Calculated properties

We ran r²SCAN on In3Al2AsSb4 [R3m] and found that its ΔEf is -0.3 eV/atom.
We ran AM05 on ordered FeSn0.5Si1.5 [I4mm] (remark: doubtful: it includes the strain energy of another functional's geometry) and found that its ΔEf is -0.3 eV/atom.
We ran r2SCAN+SOC on WTa2Ge2Si4 [C222] (remark: doubtful: it includes the strain energy of another functional's geometry) and found that its ΔEf is -0.2 eV/atom.
When HfCa6Se2S6 [Fm-3m] is calculated with HSE, the ΔEf is -2.2 eV/atom.
When Zr3As2O3 [Cmcm] is calculated with SevenNet-l3i5 (machine-learned potential), the ΔEf is -2.0 eV/atom.
When AuGaSe2 [I-42d] is calculated with HSE, the ΔEf is -0.4 eV/atom.
When TiZr2Sb [P4/mmm] is calculated with r²SCAN, the ΔEf is -0.4 eV/atom.
We ran r2SCAN+rVV10 on SnAgBaNaSe4 [I-4] and found that its ΔEf is -1.1 eV/atom.
When InYAuAg [F-43m] is calculated with HSE (remark: doubtful: it includes the strain energy of another functional's geometry), the ΔEf is -0.6 eV/atom.
We ran rVV10 on VTi2Ge2Si4 [C222] and found that its ΔEf is -0.3 eV/atom.
When GaBNP [P3m1] is calculated with GGA-PBEsol, the ΔEf is -0.1 eV/atom.
When Zn4Cd2MgO7 [R3m] is calculated with SOGGA (remark: doubtful: it includes the strain energy of another functional's geometry), the ΔEf is -1.4 eV/atom.
We ran r²SCAN on CaGa4 [I4/mmm] and found that its ΔEf is -0.4 eV/atom.
We ran r²SCAN on M'-TaLuO4 and found that its ΔEf is -3.6 eV/atom.
When PbHgCs2Se4 [I-4] is calculated with HSE, the ΔEf is -0.7 eV/atom.
When Zn5Mg2S7 [R3m] is calculated with PET-OMat-S (machine-learned potential), the ΔEf is -1.0 eV/atom.